Compound; Symmetry; System; Theory; Remark; Result
tetragonal NiPtW; I4mm; -; HSE; -; calculated band-gap energy 0.00 eV
cubic PdRh7; Fm-3m; Au_Pd, 1 in 4; r²SCAN; -; "a 7.651 Å; mean dopant–neighbour distance over the 12 closest atoms 2.730 Å; relative change in mean atomic volume 0.557 %"
tetragonal Zn4NiMg5(1 1 0); P4/mmm; 4.5 Å film; GGA-PBEsol; doubtful: the cells may differ in a second way, such as a distortion that only some of them made, so their differences needn't come from the stated change; surface energy σ 0.87 J m⁻²
monoclinic SnSiGe2C; Cm; -; r2SCAN-L; doubtful: it includes the strain energy of another functional's geometry; formation enthalpy 0.47 eV/atom